DFT results

VSi$_{2}$ (vanadium disilicide) in P6$_{2}$22, bromine interstitial migration, in its equilibrium configuration Br kicks out a host Si atom and occupies its site by PBEsol on rescaled r²SCAN geometries (remark: not checked against measurements; the lowest interstitial has a host atom off its site, which may take a high barrier to reach; in the undisturbed crystal it would dissolve less, bind to vacancies much more strongly and perhaps move faster; the small cell strains the saddle, raising its energy; by separate channels that join only at a higher energy) => migration barrier for diffusion within the (001) plane (without zero-point energy) 1.61 eV, migration barrier for diffusion within the (001) plane (with zero-point energy from r2SCAN) 1.61 eV